DFT results

[HSE06] triclinic lithium iridium oxide Li3IrO4 in P-1, neutral Li-site vacancy (V_Li) (site 2 of 2), 32-atom cell (remark: doubtful): net spin moment of the cell = 1 μB